Calculated properties

We ran HSE06 on r2SCAN geometries on a Ga atom (neighbours O at 1.79, 1.82 and 1.91 Å; nearest metal Ga at 2.91 Å; 1.79 Å from the defect) with the most spin in its sphere at an O vacancy (charge +1; the missing O was bonded to 3 Ga; nearest metals Ga at 1.6 Å, Ga at 1.8 Å, Ga at 2.1 Å, In at 3.1 Å and Ga at 3.6 Å) in amorphous In-Ga oxide (In:Ga = 1:2) (remark: not checked against measurements; a learned potential made the glass; it may ionize in a larger cell; this method's Ga and In couplings were 30 to 70% too small in two measured radicals; the isotropic part lacks core polarization; this form is never the stable one in HSE06) and found that its ⁶⁹Ga isotropic hyperfine coupling constant is 816 MHz, its ⁶⁹Ga hyperfine tensor principal component with the smallest absolute value is 771 MHz, its intermediate-magnitude ⁶⁹Ga A-tensor principal component is 773 MHz and its largest-magnitude principal value of the ⁶⁹Ga hyperfine tensor is 903 MHz.